Computed values

## tetragonal Ag1 Al3 Ni2 (space group No. 123)
vdW-DF2 results
N(E) within ~0.2 eV of E_F: 0.307 states/eV per atom
Drude ħω_p (rms average over x, y and z): 7.135 eV
in-plane Drude plasma frequency: 7.124 eV
ħω_p,c: 7.157 eV
ρ × λ (directional average): 8.958 10⁻¹⁶ Ω m²
basal-plane resistivity scaling figure of merit (ρ_0λ): 8.818 10⁻¹⁶ Ω m²

## tetragonal N1 Pt1 Sc2 Ti1 (space group No. 123)
DFT (PBEsol) results
heat of formation: -1.3 eV per atom

## rhombohedral Al4 In1 P4 Sb1 (space group No. 160)
DFT-LDA results
shear modulus (VRH average): 40.78 GPa
VRH Young's modulus: 103.8 GPa
second-order elastic constant C11: 138.1 GPa
second-order elastic constant C12: 48.24 GPa
second-order elastic constant C13: 40.33 GPa

## NaTl2TaO4 (space group Cm)
N12 results
cell volume per atom: 19 Å³ per atom